Simulation summary

Calculations on the gas-phase ion-pair formation e⁻ + SbMe2(OiPr) → SbMe(OiPr)⁺ + CH3⁻ + e⁻ with ωB97M-V//ωB97X-D3(BJ) (remark: not checked against measurements) yield a 0 K thermochemical limit for the reaction of 9.50 eV.